monoclinic Sn2PbSi5 (No. 8)
functional: DFT-LDA
D(E) averaged from about 0.2 eV below to about 0.2 eV above EF: 0.075 states/eV per atom

trigonal Pb5C4Ge (No. 156)
functional: rVV10
D(E) averaged from about 0.2 eV below to about 0.2 eV above EF: 0.256 states/eV per atom

cubic Sc2AgSn (No. 216), on the lattice of Li2AgSn
functional: DFT (PBEsol)
D(E) averaged from about 0.2 eV below to about 0.2 eV above EF: 1.832 states/eV per atom
average band velocity magnitude at EF: 1.462 10⁵ m/s

Pt2CuAl (P4/mmm)
functional: r²SCAN+rVV10
D(E) averaged from about 0.2 eV below to about 0.2 eV above EF: 0.185 states/eV per atom
average band velocity magnitude at EF: 6.343 10⁵ m/s

TaCrN2 (Imm2)
functional: DFT (PBEsol)
D(E) averaged from about 0.2 eV below to about 0.2 eV above EF: 0.550 states/eV per atom
average band velocity magnitude at EF: 2.752 10⁵ m/s

monoclinic Sn2C3Si3 (No. 8)
functional: r2SCAN meta-GGA
D(E) averaged from about 0.2 eV below to about 0.2 eV above EF: 0.100 states/eV per atom

tetragonal YSn2Pb (No. 123)
functional: DFT-LDA
D(E) averaged from about 0.2 eV below to about 0.2 eV above EF: 0.528 states/eV per atom
polycrystalline shear modulus in the Voigt-Reuss-Hill approximation: 18.55 GPa
Hill Young's modulus EH: 50.90 GPa
C11: 76.39 GPa
C12: 61.52 GPa
C13: 59.81 GPa

hexagonal LaNiSnH2 (No. 194), +3% uniaxial strain along [0001]
functional: DFT-LDA
D(E) averaged from about 0.2 eV below to about 0.2 eV above EF: 0.394 states/eV per atom